Computed values

rev-vdW-DF2 predicts that SiH2I2 adsorbed on a MnP-type RhSi(011) slab (axes b < a < c), Si-terminated and precovered with 8.2 I per nm² (1.58 nm² surface supercell) (remark: this method missed its lab check on clean surfaces; an adsorbed state may be short-lived; it may split as it lands; it binds differently on the clean surface) has a ΔΔE_ads vs. clean surface (positive = weaker binding) of 0.24 eV.
harmonic transition-state theory on rev-vdW-DF2 predicts that O-precovered Ir(211) (9.1 × 10¹⁴ O cm⁻²): O2* → 2 O* (1.09 nm² surface supercell) (remark: this method missed its lab check on clean surfaces' barriers; the layer has a lower arrangement that the search missed; the layer rearranges into a higher form than its reference, and a lower one may exist; the search may have missed a lower arrangement of the layer; any barrier to entering the layer is left out) has a log10 of the reactive sticking coefficient at 300 °C, neglecting site blocking by the layer of 0.0.
HSE06-D3(BJ) predicts that the band of the bend of NH bonded to three Al (the higher in wavenumber of 2 such; one mode per cell) at the reacting site before the step O-H* + HfCl4 → O-HfCl3* + HCl on AlN(10-10) with 1 ML OH atop surface Al and 1 ML H atop surface N (one per site) (0.9 nm² supercell) has a ν̃_harm of 1004 cm-1.
RPBE on r2SCAN geometries gives one impact of a neutral 25 eV Ar atom on clean amorphous Al2O3 surface (along the surface normal, targeted 0.1 Å off the highest Al atom, path 0.10 Å from Al (0.5 Å below the top) and 1.69 Å from O (at the top), 0 K slab) (remark: not checked against measurements; one trajectory, not a mean; a learned potential made the glass) an energy of the relaxed post-impact slab and all outgoing species at rest, relative to the initial slab plus the isolated projectile of 0.53 eV.
harmonic transition-state theory on optB88-vdW//rev-vdW-DF2 predicts that the dissociation of adsorbed SiH2I2 into adsorbed SiH2I and adsorbed I on the Si-terminated (011) surface of IrSi (b < a < c setting) precovered with 5.1 F per nm² (1.57 nm² surface supercell) (remark: the same calculation in rev-vdW-DF2 missed its lab check on clean surfaces' barriers; it may split as it lands) has a lg(k_fwd/s⁻¹) at 200 °C of 5.5, a lg(k_fwd/s⁻¹) at 300 °C of 6.7 and a lg(k_fwd/s⁻¹) at 400 °C of 7.6.
PBEsol on r2SCAN+rVV10 geometries gives a tetragonal BaTiO3(001) thin film (space group P4mm) with platinum (001) top and bottom electrodes shorted together (17 cation monolayers, TiO2 terminal planes, fcc Pt electrodes at the film's in-plane lattice, atomically sharp monodomain model, top-interface terminating cations all swapped for Al, P↑ (toward the top interface)) (remark: not checked against measurements; carriers spilled into the film in r2SCAN+rVV10, so barriers and fields reflect a pinned band edge, not the interface; carriers spilled into the film in r2SCAN+rVV10, so barriers and fields reflect a pinned band edge, not the interface in the reference capacitor) a Φ_n(top interface) − Φ_n(stoichiometric top interface) of 0.04 eV.
HSE06 on r2SCAN geometries predicts that Ti_Sn-doped Zn2SnO4 (P4122) at 25% site fraction, 3.1×10²¹ Ti/cm³ (periodically repeated neutral dopants, lattice constants fixed at the undoped r2SCAN values, no SOC) (remark: not checked against measurements) has a mean energy of the lowest Ti d manifold in the conduction band above the VB edge of 4.96 eV, an onset of the lowest Ti d-derived states in the conduction band above the valence band maximum of 4.62 eV, an E_top − E_VBM of the lowest Ti d resonance in the conduction band of 5.34 eV, an occupation of the lowest Ti d level in the conduction band of 0.0 % and a percentage of the lowest Ti d level in the conduction band residing on Ti of 81 %.
r2SCAN-D4//ωB97X-D3(BJ) gives the gas-phase ion-pair formation e⁻ + CoCl2(thf) → CoCl(thf)⁺ + Cl⁻ + e⁻ (thf: tetrahydrofuran) (remark: not checked against measurements) a thermodynamic threshold energy at 0 K of 7.21 eV.